AM05 predicts that LaTiO3 (001) (space group C2/m, No. 12) (17.5 Å film) has a vacuum work function of 1.25 eV.
DFT-LDA gives Sc3As2S (010) (space group Immm, No. 71) (8.0 Å film) a vacuum work function of 3.83 eV.
GGA-PBEsol gives the (10-10) surface of CaCuSn (space group P-62m) (6.4 Å film) a vacuum work function of 2.96 eV.
PBEsol+SOC predicts that VMnRuCo (110) (space group F-43m, No. 216) (4.1 Å film) (remark: doubtful) has a vacuum work function of 4.57 eV.
optB88-vdW predicts that the (100) surface of YFe2Ge2 (space group I4/mmm) (3.9 Å film) has a vacuum work function of 4.18 eV.
DFT-LDA gives Ti5In2Bi (100) (space group I4/mmm, No. 139) (4.2 Å film) a vacuum work function of 4.22 eV.
BEEF-vdW predicts that the (111) surface of La2NiGa6 (space group Fm-3m) (5.1 Å film) has a vacuum work function of 3.22 eV.
HSE predicts that a tellurium atom occupying a sulfur lattice site (site 2 of 4) in a sheet of TaMo3S4Se4 (1 in 12) (remark: doubtful) has a vacuum work function of 5.54 eV.
rMS-RPBEl predicts that Sc2Rh3Ga (10-10) (space group P-3m1, No. 164) (11.4 Å film) has a vacuum work function of 3.63 eV.
HISS+SOC predicts that LaRuSi2 (010) (space group P2_1/m, No. 11) (8.2 Å film) has a vacuum work function of 3.71 eV.
HSE gives Ir5Rh4 (001) (space group Immm, No. 71) (11.4 Å film) a vacuum work function of 5.63 eV.
TM gives Ba3Au2Ge4 (110) (space group C2/m, No. 12) (8.3 Å film) a vacuum work function of 3.04 eV.
r2SCAN+SOC gives HT-TiPtGe (010) (space group Pnma, No. 62) (7.7 Å film) a vacuum work function of 4.60 eV.
r2SCAN+D3(BJ) gives a sheet of W2N3 (space group P63/mmc) (2 layers) a vacuum work function of 7.19 eV.
v2-sregTM predicts that the (100) surface of SrMg2SnSi (space group I4mm) (6.9 Å film) has a vacuum work function of 3.75 eV.
HISS predicts that PtSbAs (001) (space group P2_1/c, No. 14) (9.4 Å film) has a vacuum work function of 5.12 eV.
HISS predicts that the (11-20) surface of PtNi2Cu3 (space group P3m1) (3.9 Å film) (remark: doubtful) has a vacuum work function of 4.40 eV.
r2SCAN+SOC predicts that the (001) surface of Zr2VN2 (space group C2/m) (11.0 Å film) has a vacuum work function of 3.72 eV.
r²SCAN predicts that MgNb2Rh3 (101) (space group P4/mmm, No. 123) (11.2 Å film) has a vacuum work function of 4.04 eV.
GGA-PBEsol predicts that a 2D sheet of TaW2S4Se2 (remark: doubtful) has a vacuum work function of 5.37 eV.
r²SCAN gives HfTa3WC5 (110) (space group I4mm, No. 107) (8.9 Å film) a vacuum work function of 3.51 eV.
mBEEF predicts that a (110)-oriented slab of Zr4NbPd3 (about 7 Å thick, with Pt for the outermost Pd) has a vacuum work function of 4.02 eV.
GGA-PBEsol predicts that a (10-11)-oriented slab of Mn3Sn2 (about 9 Å thick) (remark: not the ground state; doubtful) has a vacuum work function of 4.62 eV.
GGA-PBEsol predicts that Ti2CoZn (110) (space group P4/mmm, No. 123) (4.2 Å film) has a vacuum work function of 4.21 eV.